Simulation summary

CH3C(N)NC adsorbate on Ir(111) by optB88-vdW//rev-vdW-DF2 (remark: the same calculation in rev-vdW-DF2 missed its lab check) -> formation energy (against CH4(g), NH3(g) and H2(g)) 3.96 eV
Ru(cyclo[CCHCHCHCH]) adsorbed on Ru/Si-terminated CsCl-type RuSi(110) by rev-vdW-DF2 (remark: this method missed its lab check) -> formation energy (against Ru(s), CH4(g) and H2(g)) 6.25 eV
O vacancy near the amorphous Hf0.5Zr0.5O2/amorphous SiO2 interface, 3.1 Å into the amorphous SiO2 from interface 1, at a site bonded to 2 Si, Fermi level at the VBM of amorphous Hf0.5Zr0.5O2, against O2 molecules by HISS (remark: one site in one model; not converged with the cell's size; not checked against measurements) -> formation energy (charge +2) -0.56 eV
Ti(CH3CH(CH3)O)2 adsorbed on Si-terminated C49-TiSi2(021) (axes a < c < b) by optB88-vdW//rev-vdW-DF2 (remark: the same calculation in rev-vdW-DF2 missed its lab check; the surface itself rearranges) -> formation energy (against Ti(s), CH4(g), H2O(g) and H2(g)) -0.13 eV